Compound & Symmetry & Method & Mass per unit volume [g cm⁻³] & Formation energy with respect to competing phases [meV per atom] & D(E_F) [per eV per atom] \\
\hline
BiTe2Se6 & C2/m & vdW-DF-cx & 6.42 & 59 & 0.47 \\